Simulation summary

- RuAl in Pm-3m, vacancy-assisted Hf migration, initial Hf substitution on the Ru sublattice with an Ru vacancy, most stable pair places Hf on an Al site, chemical-potential bounds set by the pure elements or zero vacancy formation energy, no other compounds considered: optB86b-vdW on r²SCAN geometries (remark: the same calculation in r2SCAN missed its lab check; an upper bound; diffusion in real samples may be far faster) Ru-rich activation energy for diffusion via equilibrium vacancies 3.81 eV, Al-rich activation energy for diffusion via equilibrium vacancies 2.55 eV
- VN in P-6m2, vacancy-assisted Mo migration, at a V lattice site with a paired V vacancy, rich limits bounded by the pure elements or by spontaneously forming vacancies, no competing compounds included: RPBE on r²SCAN geometries (remark: the same calculation in r2SCAN missed its lab check; diffusion in real samples may be far faster) V-rich activation energy for diffusion via equilibrium vacancies 6.42 eV, N-rich activation energy for diffusion via equilibrium vacancies 4.48 eV
- MoP in P-6m2, Cd migration by the vacancy mechanism, on P's site, paired with a vacancy of P, rich limits set by the pure elements or spontaneous vacancies, ignoring other compounds: PBEsol on r²SCAN geometries (remark: the same calculation in r2SCAN missed its lab check; diffusion in real samples may be far faster) Mo-rich activation energy for diffusion via equilibrium vacancies 3.45 eV, P-rich activation energy for diffusion via equilibrium vacancies 4.97 eV
- Ti2AlC in P63/mmc, Cr migration by the vacancy mechanism, on Al's site, paired with a vacancy of Al: RPBE on r²SCAN geometries (remark: the same calculation in r2SCAN missed its lab check; diffusion in real samples may be far faster) activation energy of diffusion with equilibrium vacancies, referenced to bulk Al 3.48 eV
- Cu in Fm-3m, vacancy-assisted K migration, on the Cu sublattice, in a pair with one Cu vacancy: optB86b-vdW on r²SCAN geometries (remark: the same calculation in r2SCAN missed its lab check on differences between solutes) Q with thermal equilibrium vacancies 1.21 eV, activation energy of diffusion at a fixed vacancy concentration 0.07 eV
- TiSi2 in Cmcm, vacancy-assisted Be migration, replacing silicon, paired with a silicon vacancy, axes a < c < b, rich limits from the pure elements or spontaneous vacancy formation, competing compounds not considered: PBEsol on r²SCAN geometries (remark: the same calculation in r2SCAN missed its lab check; diffusion in real samples may be far faster) Ti-rich activation energy for diffusion via equilibrium vacancies 1.31 eV, Si-rich activation energy for diffusion via equilibrium vacancies 2.32 eV
- Ni2Si in Pnma, Y migration by the vacancy mechanism, on Ni's site, paired with a vacancy of Ni, axes b < a < c, rich limits set by the pure elements or spontaneous vacancies, ignoring other compounds: DFT-r2SCAN (remark: this method missed its lab check; an upper bound; diffusion in real samples may be far faster) Ni-rich activation energy for diffusion via equilibrium vacancies 2.23 eV, Si-rich activation energy for diffusion via equilibrium vacancies 1.44 eV
- OsAl in Pm-3m, vacancy-assisted Cd migration, Al-substitutional, in a pair with V_Al, rich limits at Δμi = 0 or zero vacancy formation energy, whichever is reached first, without other compounds: PBEsol on r²SCAN geometries (remark: the same calculation in r2SCAN missed its lab check; an upper bound; diffusion in real samples may be far faster) Os-rich activation energy for diffusion via equilibrium vacancies 5.61 eV, Al-rich activation energy for diffusion via equilibrium vacancies 6.32 eV
- RuSi in Pm-3m, vacancy-assisted Sb migration, Si-substitutional, in a pair with V_Si, rich limits at Δμi = 0 or zero vacancy formation energy, whichever is reached first, without other compounds: DFT-r2SCAN (remark: this method missed its lab check; diffusion in real samples may be far faster) Ru-rich activation energy for diffusion via equilibrium vacancies 2.26 eV, Si-rich activation energy for diffusion via equilibrium vacancies 2.53 eV
- IrSi in Pnma, vacancy-assisted Au migration, Si sublattice, paired with V_Si, lattice parameters b < a < c, rich limits at the elemental references or the onset of spontaneous vacancy formation, other compounds not considered: DFT-r2SCAN (remark: this method missed its lab check; diffusion in real samples may be far faster) Ir-rich activation energy for diffusion via equilibrium vacancies 2.51 eV, Si-rich activation energy for diffusion via equilibrium vacancies 3.97 eV
- TiSi in Pnma, vacancy-assisted Ta migration, Ti-site substitution plus Ti vacancy, b < c < a cell convention, element-rich limits at the elemental phases or spontaneous vacancy onset, ignoring other compounds: RPBE on r²SCAN geometries (remark: the same calculation in r2SCAN missed its lab check; diffusion in real samples may be far faster) Ti-rich activation energy for diffusion via equilibrium vacancies 6.77 eV, Si-rich activation energy for diffusion via equilibrium vacancies 5.29 eV
- TaN in P-62m, vacancy-assisted Au migration, Ta-substitutional, in a pair with V_Ta, rich limits at Δμi = 0 or zero vacancy formation energy, whichever is reached first, without other compounds: RPBE on r²SCAN geometries (remark: the same calculation in r2SCAN missed its lab check; may not be converged with the cell's size; diffusion in real samples may be far faster) Ta-rich activation energy for diffusion via equilibrium vacancies 5.82 eV, N-rich activation energy for diffusion via equilibrium vacancies 3.85 eV
- Rh in Fm-3m, Y migration by the vacancy mechanism, on Rh's site, paired with a vacancy of Rh: optB86b-vdW on r²SCAN geometries (remark: the same calculation in r2SCAN missed its lab check on differences between solutes) Q with thermal equilibrium vacancies 3.34 eV, activation energy of diffusion at a fixed vacancy concentration 1.30 eV
- Mo3Al in Pm-3n, vacancy-assisted In migration, Mo-substitutional, in a pair with V_Mo, rich limits at Δμi = 0 or zero vacancy formation energy, whichever is reached first, without other compounds: optB86b-vdW on r²SCAN geometries (remark: the same calculation in r2SCAN missed its lab check; an upper bound; diffusion in real samples may be far faster) Mo-rich activation energy for diffusion via equilibrium vacancies 5.54 eV, Al-rich activation energy for diffusion via equilibrium vacancies 5.23 eV
- NbN in P-6m2, vacancy-assisted Pd migration, Nb-substitutional, in a pair with V_Nb, rich limits at Δμi = 0 or zero vacancy formation energy, whichever is reached first, without other compounds: DFT-r2SCAN (remark: this method missed its lab check; diffusion in real samples may be far faster) Nb-rich activation energy for diffusion via equilibrium vacancies 5.65 eV, N-rich activation energy for diffusion via equilibrium vacancies 3.00 eV